r²SCAN+rVV10 predicts that a (101) slab of yttrium rhodium telluride Y₆RhTe₂ [Pnma] (outermost layer Y, subsurface a half layer of Y, Rh, Y, Te and Y) has an out-of-plane displacement of outer yttrium atoms (positive away from the slab centre) of -0.32 angstrom.
r²SCAN gives the (111) surface of Mg6SeS5 [C2/m] (ending in Mg2S2 over Mg2SeS) an out-of-plane displacement of outer magnesium atoms (positive away from the slab centre) of -0.23 angstrom and an out-of-plane displacement of outer sulfur atoms (positive away from the slab centre) of 0.04 angstrom.
r²SCAN predicts that a (001) slab of calcium silver vanadium oxide CaAgVO₄ [Pnma] (outermost layer a half layer of O, subsurface a half layer of O, Ag, V, 2 O, Ca, Ca, 2 O, V, Ag and 2 O) has an out-of-plane displacement of outer oxygen atoms (positive away from the slab centre) of -0.28 angstrom.
r²SCAN predicts that the (001) surface of beta-Ta [P42/mnm] (ending in half a plane of Ta over 11 Ta) has an out-of-plane displacement of outer tantalum atoms (positive away from the slab centre) of -0.13 angstrom.
r²SCAN+rVV10 predicts that the ordered HgSe₀.₇₅S₀.₂₅ (110) surface [Pmn2₁] (outermost layer HgS, subsurface HgSe) has an out-of-plane displacement of outer sulfur atoms (positive away from the slab centre) of -0.07 angstrom and an out-of-plane displacement of outer mercury atoms (positive away from the slab centre) of -0.46 angstrom.
r²SCAN+rVV10 predicts that the (11-20) surface of Te [R-3] (ending in Te over Te and Te) has an out-of-plane displacement of outer tellurium atoms (positive away from the slab centre) of -0.52 angstrom.
r²SCAN gives the (0001) surface of Ba4Sr8Ca [R-3m] (ending in half a plane of Ca over Sr) an out-of-plane displacement of outer calcium atoms (positive away from the slab centre) of -0.55 angstrom.
r²SCAN gives a (101) slab of scandium hafnium antimonide ScHfSb [P4/nmm] (outermost layer Sb, subsurface Hf) an out-of-plane displacement of outer antimony atoms (positive away from the slab centre) of -0.01 angstrom.
r²SCAN gives the intermetallic La₆Mg₅Ga (100) surface [Cmmm] (outermost layer La₆Mg₅Ga, subsurface La₆Mg₅Ga) an out-of-plane displacement of outer gallium atoms (positive away from the slab centre) of -0.19 angstrom.
r²SCAN predicts that the BaSr₂GaO₄F (100) surface [I4/mcm] (outermost layer Sr, subsurface 2 O) has an out-of-plane displacement of outer strontium atoms (positive away from the slab centre) of -0.08 angstrom.
r²SCAN predicts that the intermetallic WRu₃ (111) surface [Pm-3m] (outermost layer WRu₃, subsurface WRu₃) has an out-of-plane displacement of outer tungsten atoms (positive away from the slab centre) of -0.15 angstrom and an out-of-plane displacement of outer ruthenium atoms (positive away from the slab centre) of -0.07 angstrom.
r²SCAN gives a (100) slab of cobalt rhodium selenide CoRh₂Se₄ [C2/m] (outermost layer a half layer of Co, subsurface 2 Se) an out-of-plane displacement of outer cobalt atoms (positive away from the slab centre) of -0.33 angstrom.
r²SCAN+rVV10 predicts that a (0001) slab of zirconium disulfide (ZrS₂) [R-3m] (outermost layer S, subsurface Zr, S and S) has an out-of-plane displacement of outer sulfur atoms (positive away from the slab centre) of 0.00 angstrom.
r²SCAN+rVV10 gives the sulvanite-type copper vanadium telluride (110) surface (outermost layer a half layer of Cu₂Te₂, subsurface CuVTe₂) an out-of-plane displacement of outer copper atoms (positive away from the slab centre) of -0.36 angstrom and an out-of-plane displacement of outer tellurium atoms (positive away from the slab centre) of 0.02 angstrom.
r²SCAN predicts that a (10-11) slab of calcium zinc nitride CaZn₂N₂ [P-3m1] (outermost layer Zn, subsurface N) has an out-of-plane displacement of outer zinc atoms (positive away from the slab centre) of -0.30 angstrom.
r²SCAN predicts that the (101) surface of Fe5Ga2Si [I4/mmm] (ending in half a plane of Fe over half a plane of Si, half a plane of Fe and Ga) has an out-of-plane displacement of outer iron atoms (positive away from the slab centre) of -0.32 angstrom.
r²SCAN gives the (001) surface of CsNaMoO4·2H2O [P212121] (ending in Na over O) an out-of-plane displacement of outer sodium atoms (positive away from the slab centre) of -0.47 angstrom.
r²SCAN predicts that the intermetallic CaCuSn₃ (010) surface [Cmmm] (outermost layer 2 Sn, subsurface Cu) has an out-of-plane displacement of outer tin atoms (positive away from the slab centre) of 0.24 angstrom.
r²SCAN gives the rocksalt mercury selenide (100) surface (outermost layer HgSe, subsurface HgSe) an out-of-plane displacement of outer selenium atoms (positive away from the slab centre) of 0.06 angstrom and an out-of-plane displacement of outer mercury atoms (positive away from the slab centre) of -0.05 angstrom.
r²SCAN predicts that the Ce₃Si₂S₈Br (110) surface [C2/c] (outermost layer a half layer of Br, subsurface Ce) has an out-of-plane displacement of outer bromine atoms (positive away from the slab centre) of 0.44 angstrom.
r²SCAN gives the (110) surface of BaPdAs2 [Cmcm] (ending in Ba over As) an out-of-plane displacement of outer barium atoms (positive away from the slab centre) of -0.17 angstrom.
r²SCAN predicts that the orthorhombic zinc monoantimonide (100) surface [Pbca] (outermost layer Sb, subsurface Zn) has an out-of-plane displacement of outer antimony atoms (positive away from the slab centre) of 0.33 angstrom.
r²SCAN predicts that a (0001) slab of zirconium aluminum carbide Zr₃Al₄C₆ [R-3m] (outermost layer Al, subsurface C) has an out-of-plane displacement of outer aluminum atoms (positive away from the slab centre) of -0.10 angstrom.
r²SCAN gives the intermetallic FeCu₂Al₇ (101) surface [P4/mnc] (outermost layer CuAl, subsurface Al) an out-of-plane displacement of outer aluminum atoms (positive away from the slab centre) of -0.42 angstrom and an out-of-plane displacement of outer copper atoms (positive away from the slab centre) of -0.18 angstrom.
r²SCAN predicts that the Y₃Ni₄B₄C₃ (001) surface [I4/mmm] (outermost layer YC, subsurface B, 2 Ni, B, YC and B) has an out-of-plane displacement of outer yttrium atoms (positive away from the slab centre) of 0.01 angstrom and an out-of-plane displacement of outer carbon atoms (positive away from the slab centre) of 0.03 angstrom.
r²SCAN predicts that the (110) surface of Hf2NiRuSb2 [I-42d] (ending in Hf2NiRuSb2 over Hf2NiRuSb2) has an out-of-plane displacement of outer antimony atoms (positive away from the slab centre) of 0.16 angstrom, an out-of-plane displacement of outer hafnium atoms (positive away from the slab centre) of -0.12 angstrom, an out-of-plane displacement of outer nickel atoms (positive away from the slab centre) of -0.18 angstrom and an out-of-plane displacement of outer ruthenium atoms (positive away from the slab centre) of -0.13 angstrom.
r²SCAN+rVV10 predicts that the NaH₂AsO₄·H₂O (10-1) surface [P2₁/m] (outermost layer O, subsurface H and H) has an out-of-plane displacement of outer oxygen atoms (positive away from the slab centre) of -0.10 angstrom.
r²SCAN predicts that the intermetallic Fe₂MoAl (111) surface [Fm-3m] (outermost layer a half layer of Al, subsurface Fe) has an out-of-plane displacement of outer aluminum atoms (positive away from the slab centre) of -0.15 angstrom.
r²SCAN+U gives a (110) slab of cobalt iridium oxide Co₂IrO₆ [P4₂/mnm] (outermost layer O (out of 3 O), subsurface 2 O (out of 3 O) and Co₄Ir₂O₆) an out-of-plane displacement of outer oxygen atoms (positive away from the slab centre) of -0.02 angstrom.
r²SCAN+U predicts that a (010) slab of sodium manganese fluoride NaMnF₄ [P2₁/c] (outermost layer F, subsurface F and NaMn) has an out-of-plane displacement of outer fluorine atoms (positive away from the slab centre) of 0.00 angstrom.
r²SCAN gives the (101) surface of GdRu2Ge2 [I4/mmm] (ending in half a plane of Gd over Ru) an out-of-plane displacement of outer gadolinium atoms (positive away from the slab centre) of -0.41 angstrom.
r²SCAN gives the LaBi₂O₄I (102) surface [P4/mmm] (outermost layer O, subsurface O and LaBi₂I) an out-of-plane displacement of outer oxygen atoms (positive away from the slab centre) of -0.34 angstrom.